r²SCAN with HSE06 band edges run on scheelite-type calcium tungsten oxide, niobium-for-tungsten substitution (Nb(W)), under the most favorable growth conditions for the defect (remark: further charges may be stable) finished: defect formation energy at mid-gap = 0.31 eV
HSE run on Na3GdF7 (P1) finished: calculated E_gap = 2.6 eV
r²SCAN run on TiAuZn6 (P4/mmm) finished: unsigned quadrupole coupling constant (QCC) of Au = 63.8 MHz, highest pure quadrupole resonance frequency of gold = 31.9 MHz
r²SCAN run on C12H9ClMnN8 (P-1) finished: Néel temperature = 5.3 K, magnetic transition temperature (MFA) = 126 K, Curie–Weiss temperature = -108 K, magnon band width = 7.1 meV, maximum spin-wave velocity = 3.9 km/s
r²SCAN run on Rb2MoO3(SeO3) (Pnma), temperature: 300 K finished: % of heat-carrying phonon scattering from 4ph processes = 14, coherences' conductivity κ_C as a percentage of total lattice thermal conductivity = 30
r²SCAN + spin-orbit coupling run on lisiguangite (BiCuPtS3) (remark: The undoped crystal's own electrons and holes change the coefficient by 10 μV/K or more up to 10¹⁹ per cm³ at 600 K and up to 10²⁰ at 900 K, and the second set's often at heavier doping and lower temperature too. Those values, of which some even have their sign reversed, hang on the gap, and on giving electrons and holes the same relaxation time. r2SCAN usually makes a gap too narrow) finished: Seebeck coefficient along a at zero doping and T = 600 K = -33 uV/K, Seebeck coefficient along a at zero doping and T = 900 K = -3 uV/K, thermoelectric power of the undoped crystal parallel to the b axis at room temperature = -34 uV/K, thermoelectric power of the undoped crystal parallel to the b axis at 600 K = -1 uV/K, thermoelectric power of the undoped crystal parallel to the b axis at 900 K = 8 uV/K
r²SCAN with HSE06 band edges run on BaTe4O9 (C2/c), V on Te's site, site 8f at 0.11 0.17 0.28 finished: ZPL for capture of a valence-band hole (initial charge state 0) = 2.46 eV, lattice reorganization energy λ (h⁺ capture, initial q = 0) = 1.23 eV, ⟨ħω⟩ (h⁺ capture, initial q = 0) = 66 meV, lower bound on the HR factor for hole capture at charge 0 = 18.6, classical barrier for nonradiative hole capture in charge state 0 = 0.31 eV, vertical emission energy for radiative hole capture by the 0 state = 1.23 eV
r²SCAN + spin-orbit coupling run on Ca4MnTa3N8 (R-3m) finished: μ_orb of Mn (spins ∥ c) = -0.001 Bohr magnetons, Mn orbital magnetic moment (spin quantization axis along [210]) = -0.007 Bohr magnetons
r²SCAN + spin-orbit coupling run on LaPdAs (P6_3/mmc), p-type conduction (remark: The undoped crystal's own electrons and holes change the coefficient by 10 μV/K or more up to 10²⁰ per cm³ at 300 K, up to 10²⁰ at 600 K and up to 10²⁰ at 900 K, and the second set's often at heavier doping and lower temperature too. Those values, of which some even have their sign reversed, hang on the overlap, and on giving electrons and holes the same relaxation time. r2SCAN can close a real gap. HSE06 gives these bands no gap) finished: S (300 K, doping 1e+19 cm⁻³) = -7 uV/K
r²SCAN+rVV10 run on Cd(0001) on TiO2(101) (rutile structure) (remark: this method failed a lab check: a work of adhesion's change between two substrates) finished: wetting angle θ = 77 degrees
r²SCAN run on Na4CeIn3S8 (R-3m) finished: indium electric field gradient (V_zz) = -1.71 ×10²¹ V/m², indium electric field gradient (EFG) asymmetry parameter = 0.21, unsigned quadrupole coupling constant (QCC) of In = 31.9 MHz, highest pure quadrupole resonance frequency of indium = 5.30 MHz
r²SCAN run on GdPt (Pnma) finished: platinum electric field gradient (V_zz) = 15.2 ×10²¹ V/m², platinum electric field gradient (EFG) asymmetry parameter = 0.90
G₀W₀@r²SCAN run on BaAg2SnS4 (I222), on the r2SCAN structure finished: calculated direct band gap = 2.43 eV
r²SCAN run on amorphous Ti0.9Mg0.1O1.9/indium phosphide stack (remark: a learned potential made the glass; this method failed its lab check) finished: mass density of the insulator = 3.285 g cm⁻³, insulator's high-frequency relative permittivity ε_∞ = 4.474
r²SCAN + spin-orbit coupling run on MnAg2Zn4 (Cmmm) finished: μ_orb of Mn (spins ∥ c) = 0.008 Bohr magnetons, orbital moment per Mn atom (M ∥ a) = 0.008 Bohr magnetons
r²SCAN run on Co2AuAl3 (P4/mmm), Au-197 Mossbauer data finished: gold quadrupole splitting Δ = -0.95 mm/s, gold electric field gradient (V_zz) = -8.94 ×10²¹ V/m², gold electric field gradient (EFG) asymmetry parameter = 0.00
HSE run on glassy Se-S-Ge-Sb (25.4 at.% S, 12 at.% Ge and 11 at.% Sb, balance Se) (remark: a learned potential made the glass) finished: calculated E_g excluding tail states = 2.446 eV
r²SCAN run on RuIrB2 (P-6m2), Ir-193 Mossbauer data finished: iridium quadrupole splitting Δ = -2.48 mm/s, iridium electric field gradient (V_zz) = -16.1 ×10²¹ V/m², iridium electric field gradient (EFG) asymmetry parameter = 0.00
r²SCAN with HSE06 band edges run on Ca2VO4Cl (Pbcm), Si on V's site, in the growth that favours it most (remark: further charges may be stable) finished: E_f(q = 0, E_F = E_VBM) = 0.94 eV, E_f(q = -1, E_F = E_VBM) = 2.55 eV
r²SCAN run on SrIrIO6 (P312) finished: unsigned quadrupole coupling constant (QCC) of Ir = 60.9 MHz, highest pure quadrupole resonance frequency of iridium = 30.4 MHz
HSE run on Sb2TeSe2 (R3m), Sn on Sb's site, site 3a at 0 0 0.21 finished: acceptor ionization energy (0/-1) = 0.00 eV, acceptor level (0/-1) below E_c = 0.64 eV
r²SCAN with HSE06 band edges run on CaTe2O5 (P2_1/c), nickel-for-tellurium substitution (Ni(Te)), 4e (0.35, 0.14, 0.49), under optimal growth conditions for forming this defect finished: E_f(q = +2, E_F = E_VBM) = 0.10 eV
r²SCAN run on RbIr(PO4)2 (R-3) finished: unsigned quadrupole coupling constant (QCC) of Ir = 278 MHz, highest pure quadrupole resonance frequency of iridium = 139 MHz
r²SCAN with HSE06 band edges run on beta-magnesium diphosphate (C2/m), native oxygen interstitial (O(i)) finished: double donor level (+2/+1) above E_v = 0.35 eV
r²SCAN+rVV10 run on cubic lead selenide (100) deposited on orthorhombic zinc orthostannate (001) [spinel (100)] finished: ideal work of separation (W_sep) = 0.95 J m-2, potential step due to the interface dipole = 0.30 eV
r²SCAN + spin-orbit coupling run on Mg2Rh5BeB2 (P4/mbm), p-type conduction (remark: The undoped crystal's own electrons and holes change the coefficient by 10 μV/K or more up to 10²¹ per cm³ at 300 K, up to 10²¹ at 600 K and up to 10²¹ at 900 K, and the second set's often at heavier doping and lower temperature too. Those values hang on the overlap, and on giving electrons and holes the same relaxation time. r2SCAN can close a real gap) finished: S (900 K, doping 1e+18 cm⁻³) = 8 uV/K, S (900 K, doping 1e+19 cm⁻³) = 8 uV/K, S (900 K, doping 1e+21 cm⁻³) = 7 uV/K
r²SCAN + spin-orbit coupling run on Cr2AlC (chromium aluminum carbide) (R-3m) finished: μ_orb of Cr (spins ∥ c) = -0.008 Bohr magnetons, orbital moment per Cr atom (M ∥ a) = -0.006 Bohr magnetons
r²SCAN+rVV10 run on TeSe2 (C2) finished: 1D u_rms(Te) at 298 K = 0.116 Å, 1D u_rms(Se) at 298 K = 0.122 Å
r²SCAN+rVV10 with HSE06 band edges run on ThNBr (thorium nitride bromide) (P4/nmm), niobium-for-thorium substitution (Nb(Th)) finished: acceptor level (0/-1) below E_c = 0.25 eV
r²SCAN run on GdIrSi (Pnma) finished: unsigned quadrupole coupling constant (QCC) of Ir = 250 MHz, highest pure quadrupole resonance frequency of iridium = 143 MHz
r²SCAN run on Ir2VGa (P4/mmm) finished: Curie–Weiss temperature = 8.8 K
r²SCAN+rVV10 run on Co2AuTa4Se12 (C2/m) finished: gold electric field gradient (V_zz) = 15.0 ×10²¹ V/m², gold electric field gradient (EFG) asymmetry parameter = 0.11